Simulation summary

P3̅m1 HfS2 with Cl at 6.2×10²⁰ cm⁻³ on 2.08% of S sites, bulk layered structure, periodically repeated neutral impurities, r2SCAN+rVV10 lattice of the pure host, spin-orbit coupling not included
functional: HSE06 on r2SCAN+rVV10 geometries
remark: not checked against measurements
EV(doped) − EV(undoped) with the host cores aligned: -0.066 eV
unfolded spectral weight of the valence band maximum: 97 %
proportion of the VBM wavefunction residing on Cl: 0.6 %
ΔE_CBM (doped minus undoped, host cores aligned): -0.049 eV
Bloch spectral weight of the CB edge: 88 %
fraction of the conduction band edge state on chlorine: 0.2 %

isolated slab with 6 metal-atom layers built from bulk antipolar Pbca ZrO2 in the (001) orientation, 10.1 × 5.3 × 5.1 Å cell setting, adsorbate-free, 2 Zr-site Al dopant(s) and 1 vacant O site(s) per 53 Å² cell, dopants at mid-thickness
functional: r2SCAN+rVV10
remark: not checked against measurements; the doped film is only metastable; includes a rearrangement of a face
dissolution energy of α-Al₂O₃ in the host, with monoclinic ZrO2 expelled: 1.364 eV per Al
absolute change in vacuum-level offset upon doping: 0.34 eV

MgZnO2(Pmc21):Al_Mg 6.25%, 1.3×10²¹ cm⁻³, ordered alloy, neutral dopants in a periodic supercell, undoped r2SCAN lattice parameters, without SOC
functional: TASK on r2SCAN geometries
remark: not checked against measurements
EF − EC: 1.019 eV

ordered Hf0.5Zr0.5O2 (#7), N–N defect pair (NO–NO), polar orthorhombic phase, Hf and Zr in alternate (001) planes, charge +1, spin 1/2, on the O site with 1 Hf and 2 Zr at a mean 2.11 Å and the O site with 1 Hf and 2 Zr at a mean 2.11 Å, about C1 symmetry, nucleus: Zr with 5 O at 2.05 to 2.22 Å and 2 N at 2.06 to 2.20 Å, 2.06 Å from the atom with the most spin
functional: HSE06 hybrid DFT
remark: the isotropic part lacks core polarization
axial hyperfine parameter b of ⁹¹Zr (defined by A∥ = a + 2b): -1.73 MHz

CaMgSi2O6 glass, reaction Mg-O + HF → Mg-F + H-O of one molecule with one Mg-O bond, at one 2 Å bond picked for a low transition state, with the attacked Mg bonded to 5 O, and the leaving O to 1 Si, 2 Mg and 1 Ca at angles of 93°, 113° and 118° to the bond
functional: rev-vdW-DF2 on r2SCAN+rVV10 geometries
remark: the same calculation in r2SCAN+rVV10 missed its lab check on reaction energies; a learned potential made the glass; other bonds change too; the search is unsure in glasses with a metal; the molecule splits at another bond first; the attacked bond doesn't fully break
E(product) − E(empty glass) − E(free molecule): -1.30 eV

reaction CuH* → Cu* + H* on Al/Cu-terminated θ-CuAl2(101)
functional: harmonic transition-state theory on RPBE//rev-vdW-DF2
log10 of the forward rate coefficient in s⁻¹ at 200 °C: 12.4
log10 of the forward rate coefficient in s⁻¹ at 300 °C: 12.5
log10 of the forward rate coefficient in s⁻¹ at 400 °C: 12.6
log10 kb (s⁻¹ per site, unit coverages) at 300 °C: 10.8

Pt(111) (clean surface), surface Pt atom (bonded to 9 Pt, and to Al of the adsorbate; 0.1 Å above the adsorbate-free surface's top heavy atom; one of 2 alike) beside the adsorbed product of the step AlCl3 → AlCl2* + Cl*, surface coverage 0.94 nm⁻²
functional: PBEsol ΔSCF on r2SCAN+rVV10 geometries
remark: its lab check passed, but had no case like this; the program warned about the relaxation's electronic state; the product may have lower forms
EB(Pt 4f7/2) (EF = 0, calibrated to one experimental line): 71.09 eV
XPS chemical shift of Pt 4f7/2 from the substrate component: 0.02 eV

gaseous PH2(NEtMe), name: (ethylmethylamino)phosphine
functional: G0W0@ωB97X-D3(BJ)//ωB97X-D3(BJ)
remark: not checked against measurements
BE of occupied level 12 (levels counted from the highest, degeneracies grouped): 20.9 eV
BE of occupied level 13 (levels counted from the highest, degeneracies grouped): 22.3 eV
BE of occupied level 14 (levels counted from the highest, degeneracies grouped): 24.2 eV
BE of occupied level 15 (levels counted from the highest, degeneracies grouped): 28.2 eV

initially bare monoclinic HfO2(-111), after adding 10.7 HF per nm², one impact of a neutral 25 eV Ar atom, perpendicular incidence, aimed 0.1 Å off the highest Hf atom, path 1.08 Å from F (1.5 Å above the top) and 1.79 Å from F (0.9 Å above the top), substrate at 0 K, depths from the host's highest atom, positive downward, negative above
functional: r2SCAN molecular dynamics
remark: the total energy wasn't well conserved; one trajectory, not a mean
instantaneous projectile kinetic energy (t = 44 fs): 3.83 eV
instantaneous projectile kinetic energy (t = 57.5 fs): 4.84 eV
instantaneous projectile kinetic energy (t = 71 fs): 4.75 eV
instantaneous projectile kinetic energy (t = 83.6 fs): 4.73 eV

TiSi2 (titanium silicide) (#70), isolated 1.24 nm thick (010) slab, a < b < c, 18 atomic layers thick, both surfaces Si-terminated and cut 0.72 Å above the next Ti layer, ordered Cl adlayer of 4.9 atoms/nm² on the top surface, transport along [10-1] at 300 K
functional: PBEsol on rescaled r2SCAN geometries
remark: not checked against measurements
ballistic electrical conductance per unit transverse length: 5.71 G₀/nm
area-specific ballistic conductance G_bal/A: 0.360 ×10¹⁵ S/m²
ballistic conductance per area normalized to the bulk value: 0.615
bulk-normalized conductivity (CRTA, same τ as bulk): 0.389
ballistic conductance ratio G/G_clean (same crystallographic direction): 0.781

hydroxylated α-Al2O3(0001) (15.3 bridging OH nm⁻²), reaction O-SiH2(NEt2)* + H2O → O-SiH2(OH)* + HNEt2 (co-reactant's ligand exchange; following O-H* + SiH2(NEt2)2 → O-SiH2(NEt2)* + HNEt2; the grafted Si is bonded to one O of the surface), lateral cell size 1.37 nm²
functional: transition-state theory on rev-vdW-DF2//r2SCAN+rVV10
remark: r2SCAN+rVV10 missed its lab check on barriers; a higher saddle may lie on the way
decadic logarithm of the rate of passage over the barrier (s⁻¹ per empty site) starting from gas at 1 Torr and 100 °C: -13.2
decadic logarithm of the rate of passage over the barrier (s⁻¹ per empty site) starting from gas at 1 Torr and 200 °C: -10.0
decadic logarithm of the rate of passage over the barrier (s⁻¹ per empty site) starting from gas at 1 Torr and 300 °C: -7.9
decadic logarithm of the rate of passage over the barrier (s⁻¹ per empty site) starting from gas at 1 Torr and 400 °C: -6.4
log10 of the rate constant (s⁻¹) for reaction from the adsorbed state at 100 °C: -10.8
log10 of the rate constant (s⁻¹) for reaction from the adsorbed state at 200 °C: -6.0

an N vacancy near the interface of HfO2 on GaN(0001), 1.5 Å into the GaN from interface 1, the Ga face, (0001), of GaN against HfO2
functional: TASK
remark: one site in one model; shallow levels aren't counted; the defect moves or rebonds away from this site; includes a wider rearrangement of the stack
thermodynamically stable charge state for EF at the GaN valence band maximum: 3 e
stable defect charge state at EF = EC of GaN: 1 e

gas-phase dissociation SeMe(OSiMe3) → Se(OSiMe3) + CH3
functional: B2GP-PLYP-D3(BJ)//ωB97X-D3(BJ)
remark: not checked against measurements
BDE at 0 K: 2.48 eV

gaseous Ni(EtCp)(OH), name: (ethylcyclopentadienyl)(hydroxo)nickel
functional: G0W0@ωB97X-D3(BJ)//ωB97X-D3(BJ)
remark: not checked against measurements
BE of occupied level 13 (levels counted from the highest, degeneracies grouped): 12.4 eV
BE of occupied level 14 (levels counted from the highest, degeneracies grouped): 12.4 eV
BE of occupied level 15 (levels counted from the highest, degeneracies grouped): 12.7 eV
BE of occupied level 16 (levels counted from the highest, degeneracies grouped): 12.9 eV
BE of occupied level 17 (levels counted from the highest, degeneracies grouped): 13.0 eV
BE of occupied level 18 (levels counted from the highest, degeneracies grouped): 13.2 eV

2H-stacked MoS2 (P63/mmc) in which iodine substitutes for 2.08% of the sulfur atoms (impurity density 7.7×10²⁰ cm⁻³), bulk layered structure, periodically repeated neutral impurities, r2SCAN+rVV10 lattice of the pure host, spin-orbit coupling not included
functional: LAK on r2SCAN+rVV10 geometries
remark: not checked against measurements; its carriers are neither clearly free nor bound
net magnetisation per impurity atom: 0.92 Bohr magnetons
I local moment: 0.04 Bohr magnetons
magnetic moment on the nearest neighbors of I: 0.76 Bohr magnetons

α-cristobalite SiO2(101) surface with 4.9 single silanol groups per nm², band of the O-H stretch of OH bonded to Hf (the 2nd highest in wavenumber of 3 such; one mode per cell) at the reacting site before the step Hf-O-H* + Ti(OMe)4 → Hf-O-Ti(OMe)3* + MeOH (earlier: HfCl4 binds at O-H and loses Cl as HCl, then H2O replaces the grafted group's Cl with OH, releasing HCl (three times)), A_cell = 1.6 nm²
functional: rev-vdW-DF2
mean bond distance of the stretching bonds: 0.969 angstrom